DFT results

spin-polarized r2SCAN+rVV10 on geometries relaxed without spin predicts that an orthorhombic (Pca2_1) Hf0.5Zr0.5O2(001) ferroelectric capacitor with O-terminated RuO2(100) electrodes at zero bias (8 cation planes thick, ordered alloy, rutile RuO2 strained to fit the film, abrupt single-domain model, polarization counted from cubic fluorite, with 1 O removed for each outermost cation at its top interface) (remark: not checked against measurements; an electrode reconstructed; an energy is sensitive to spin) has an energy difference between the two polarisation directions (upward minus downward) of 0.33 J/m^2.